Ir2TiSi [Cmcm] by r2SCAN => elastic tensor component C44 103 GPa, elastic tensor component C55 102 GPa, elastic tensor component C66 91.8 GPa
scandium dioxide [C2/m] by r2SCAN => elastic tensor component C11 362 GPa, elastic tensor component C12 139 GPa, elastic tensor component C13 138 GPa, elastic tensor component C22 270 GPa, elastic tensor component C23 137 GPa, elastic tensor component C33 277 GPa
BaSr7Nb8O24 [Pm-3m] by r2SCAN => elastic tensor component C11 334 GPa, elastic tensor component C12 98.4 GPa, elastic tensor component C44 70.7 GPa
PbTe3 [P4/nmm] by r2SCAN+rVV10 => elastic tensor component C11 67.6 GPa, elastic tensor component C12 49.7 GPa, elastic tensor component C13 35.4 GPa, elastic tensor component C33 63.6 GPa, elastic tensor component C44 2.7 GPa, elastic tensor component C66 49.6 GPa
LiMnO(AsO4) [P-1] by r2SCAN+U => elastic tensor component C24 16.4 GPa, elastic tensor component C25 1.6 GPa, elastic tensor component C26 -43.1 GPa, elastic tensor component C34 -21.0 GPa, elastic tensor component C35 -3.7 GPa, elastic tensor component C36 -11.7 GPa
SrCa2Pd2Pt7 [R-3m] by r2SCAN => elastic tensor component C11 250 GPa, elastic tensor component C12 110 GPa, elastic tensor component C13 96.9 GPa, elastic tensor component C33 264 GPa, elastic tensor component C44 53.4 GPa, elastic tensor component C14 11.4 GPa
BiRhTe [Pmn21] by r2SCAN => elastic tensor component C44 76.1 GPa, elastic tensor component C55 41.0 GPa, elastic tensor component C66 59.6 GPa
LaRh2Zn3 [P6/mmm] by r2SCAN => elastic tensor component C11 145 GPa, elastic tensor component C12 91.6 GPa, elastic tensor component C13 101 GPa, elastic tensor component C33 208 GPa, elastic tensor component C44 53.1 GPa
K3GaSe3 [P21/c] by r2SCAN+rVV10 => elastic tensor component C11 35.6 GPa, elastic tensor component C12 9.2 GPa, elastic tensor component C13 18.8 GPa, elastic tensor component C22 25.7 GPa, elastic tensor component C23 13.2 GPa, elastic tensor component C33 40.6 GPa
Y5GeP4 [I4/m] by r2SCAN => elastic tensor component C11 173 GPa, elastic tensor component C12 46.7 GPa, elastic tensor component C13 32.7 GPa, elastic tensor component C33 193 GPa, elastic tensor component C44 36.2 GPa, elastic tensor component C66 52.7 GPa
La2Pd3GaAl4 [P-4m2] by r2SCAN => elastic tensor component C11 141 GPa, elastic tensor component C12 64.7 GPa, elastic tensor component C13 88.2 GPa, elastic tensor component C33 122 GPa, elastic tensor component C44 31.5 GPa, elastic tensor component C66 15.1 GPa
C-type RhP3O9 [Cc] by r2SCAN => elastic tensor component C11 138 GPa, elastic tensor component C12 51.0 GPa, elastic tensor component C13 31.9 GPa, elastic tensor component C22 126 GPa, elastic tensor component C23 45.3 GPa, elastic tensor component C33 98.8 GPa
YMn2BC [Cm] by r2SCAN => elastic tensor component C44 142 GPa, elastic tensor component C55 92.6 GPa, elastic tensor component C66 103 GPa, elastic tensor component C15 2.4 GPa, elastic tensor component C25 19.2 GPa, elastic tensor component C35 -6.4 GPa
HgZnSe2 [R3m] by r2SCAN+rVV10 => elastic tensor component C11 84.5 GPa, elastic tensor component C12 43.2 GPa, elastic tensor component C13 42.9 GPa, elastic tensor component C33 104 GPa, elastic tensor component C44 16.7 GPa, elastic tensor component C14 -7.5 GPa
bismuth telluride [C2/m] by r2SCAN+rVV10 => elastic tensor component C11 41.4 GPa, elastic tensor component C12 7.7 GPa, elastic tensor component C13 12.7 GPa, elastic tensor component C22 68.0 GPa, elastic tensor component C23 22.4 GPa, elastic tensor component C33 36.1 GPa
Sc3Ga2Al4 [C2/m] by r2SCAN => elastic tensor component C46 6.3 GPa
Fe5Ni [Cmmm] by r2SCAN => elastic tensor component C44 60.2 GPa, elastic tensor component C55 116 GPa, elastic tensor component C66 103 GPa
Au3GaBi2 [Imm2] by r2SCAN => elastic tensor component C11 92.1 GPa, elastic tensor component C12 80.3 GPa, elastic tensor component C13 76.2 GPa, elastic tensor component C22 112 GPa, elastic tensor component C23 64.4 GPa, elastic tensor component C33 95.1 GPa
BiGa2S4 [P4/nnc] by r2SCAN => elastic tensor component C11 55.2 GPa, elastic tensor component C12 -1.8 GPa, elastic tensor component C13 7.4 GPa, elastic tensor component C33 98.0 GPa, elastic tensor component C44 15.8 GPa, elastic tensor component C66 12.0 GPa
AlPSe2S2 [P222] by r2SCAN+rVV10 => elastic tensor component C11 66.8 GPa, elastic tensor component C12 -0.4 GPa, elastic tensor component C13 9.3 GPa, elastic tensor component C22 50.8 GPa, elastic tensor component C23 5.3 GPa, elastic tensor component C33 11.0 GPa
Sr2NpVO6 [P21/c] by r2SCAN => elastic tensor component C46 0.7 GPa
Nd3Co3Ga [Cmcm] by r2SCAN => elastic tensor component C44 18.7 GPa, elastic tensor component C55 12.1 GPa, elastic tensor component C66 21.3 GPa
C12H20CoN2O12 [P-1] by r2SCAN+U+rVV10 => elastic tensor component C24 -12.0 GPa, elastic tensor component C25 1.8 GPa, elastic tensor component C26 -12.6 GPa, elastic tensor component C34 -4.9 GPa, elastic tensor component C35 -2.4 GPa, elastic tensor component C36 -6.2 GPa
triclinic nickel metavanadate by r2SCAN+U => elastic tensor component C11 192 GPa, elastic tensor component C12 70.5 GPa, elastic tensor component C13 66.7 GPa, elastic tensor component C22 197 GPa, elastic tensor component C23 69.0 GPa, elastic tensor component C33 194 GPa
SrCo3(P2O7)2 [P21/c] by r2SCAN+U => elastic tensor component C46 -5.6 GPa
C8H8AgF3N4O3S [P-1] by r2SCAN+rVV10 => elastic tensor component C11 24.9 GPa, elastic tensor component C12 12.3 GPa, elastic tensor component C13 12.0 GPa, elastic tensor component C22 20.7 GPa, elastic tensor component C23 14.3 GPa, elastic tensor component C33 47.9 GPa
Ti5Mn4Ru [P4/mmm] by r2SCAN => elastic tensor component C11 200 GPa, elastic tensor component C12 29.9 GPa, elastic tensor component C13 29.5 GPa, elastic tensor component C33 190 GPa, elastic tensor component C44 60.5 GPa, elastic tensor component C66 67.2 GPa
YRuIrGe2 [I-4m2] by r2SCAN => elastic tensor component C11 266 GPa, elastic tensor component C12 117 GPa, elastic tensor component C13 99.3 GPa, elastic tensor component C33 254 GPa, elastic tensor component C44 73.2 GPa, elastic tensor component C66 107 GPa
BaPt3In4 [P4/mmm] by r2SCAN => elastic tensor component C11 125 GPa, elastic tensor component C12 59.6 GPa, elastic tensor component C13 79.1 GPa, elastic tensor component C33 133 GPa, elastic tensor component C44 27.3 GPa, elastic tensor component C66 19.4 GPa
SrMn(AsO4)2 [C2/m] by r2SCAN+U => elastic tensor component C46 -18.2 GPa
MgZr3C [Pm-3m] by r2SCAN => elastic tensor component C11 263 GPa, elastic tensor component C12 55.2 GPa, elastic tensor component C44 80.3 GPa
Hf2FeZn [P4/mmm] by r2SCAN => elastic tensor component C11 204 GPa, elastic tensor component C12 90.1 GPa, elastic tensor component C13 92.0 GPa, elastic tensor component C33 194 GPa, elastic tensor component C44 61.4 GPa, elastic tensor component C66 71.0 GPa